Q: What does r2SCAN meta-GGA give for GaAs (gallium arsenide) (F4̄3m) (under (110)[001] shear, all other stress components relaxed)?
A: The Ga-As bond length (most elongated bond of this type) under a shear strain of 35% is 2.907 angstrom.